Simulation summary

* clean Al(100) surface after addition of 12.6 F/nm², recoil ejection of AlF from the surface, kick along the outward normal to the group AlF as a whole with ligands that it shared with its neighbours, which has 5 Al-F, 2 Al-Al and 1 F-Al bonds to the surface and whose Al lies 1.16 Å below the highest atom, 1.27 nm² cell at 0 K: RPBE on r2SCAN geometries (remark: the same calculation in r2SCAN missed its lab check on differences between elements' cohesive energies) unrelaxed removal energy of neutral AlF (all atoms fixed) 7.40 eV
* initially bare amorphous HfO2, then modified (added HF: 2.5 per nm²), recoil ejection of OH from the surface, kick along the outward normal to the group OH as a whole, which has 3 O-Hf bonds to the surface and whose O lies 1.76 Å below the highest atom, 1.19 nm² cell at 0 K: r2SCAN+rVV10 on r2SCAN geometries (remark: not checked against measurements; a learned potential made the glass) unrelaxed removal energy of neutral OH (all atoms fixed) 6.44 eV